Within rev-vdW-DF2, Ni(tmeda)(CH3)Cl adsorbed on Al/Ni-terminated NiAl(110) (tmeda: tetramethylethylenediamine) (remark: a bond is so stretched that an adsorbate may be little more than its pieces) is found to have a smallest bond length between Ni of the adsorbate and Al of the surface of 2.46 Å, a shortest bond from adsorbate Ni to surface Ni of 2.67 Å, a smallest bond length between C of the adsorbate and Al of the surface of 2.22 Å, a smallest bond length between Cl of the adsorbate and Al of the surface of 2.27 Å, a Ni–C bond length in the adsorbate of 1.99 Å and a longest C-N bond length in the adsorbate of 1.48 Å.